Simulation summary

We ran vdW-DF on Ga2InAlO6 [P-3m1] and found that its calculated smallest direct gap is 1.764 eV. We ran HSE06@PBE on Al5P4As [I-4] (biaxially strained by -3% in the (001) plane, cell otherwise fixed) and found that its calculated smallest direct gap is 2.408 eV. When GaAlAs2 [P-4m2] (on the lattice of GaAlP2) is calculated with HSE06, the calculated smallest direct gap is 1.940 eV. We ran HSE06@PBE on Pb4Sn2Ta2O13 [Imm2] and found that its calculated smallest direct gap is 3.097 eV. When ZnHgTe2 [P-4m2] is calculated with PBEsol (remark: doubtful: the gap is so narrow that the bands may be crossed or inverted), the calculated smallest direct gap is 0.046 eV. We ran PBEsol0 on TiHfPb2O6 [P4/mmm] (Pmmm prior to relaxation) and found that its calculated smallest direct gap is 3.505 eV. When Ga2SeS [P-6m2] (-2% uniaxial strain along [1-100]) is calculated with HSE06@PBE, the calculated smallest direct gap is 2.002 eV. When PbZnSSe [P3m1] (-1.5% uniaxial strain along [0001]) is calculated with rev-vdW-DF2, the calculated smallest direct gap is 0.450 eV. We ran r²SCAN0 on KScHf2O6 [Amm2] and found that its calculated smallest direct gap is 6.641 eV. We ran PBEsol on GeSi2N4 [Pm] and found that its calculated smallest direct gap is 3.682 eV. We ran HSE06@PBE on Bi2O2S [I4/mmm] and found that its calculated smallest direct gap is 2.261 eV. We ran optB88-vdW on Al2BiLaO6 [R32] ((0001) plane strained biaxially by +2%) and found that its calculated smallest direct gap is 2.672 eV. When a 2D form of PbS (at the lattice parameters of PbSe) is calculated with HSE06, the calculated smallest direct gap is 2.309 eV. When 2H-CuYO2 [P63/mmc] (at a pressure of 12 GPa) is calculated with GW (G0W0@PBE), the calculated smallest direct gap is 3.713 eV. When RbMgLaMoO6 [F-43m] is calculated with PBE, the calculated smallest direct gap is 2.021 eV. When 2H-SiC [P63mc] is calculated with GW (G0W0@LDA), the calculated smallest direct gap is 4.965 eV. In experiments on SiC (3C, F-43m), the smallest direct gap is 6.0 eV (298 K).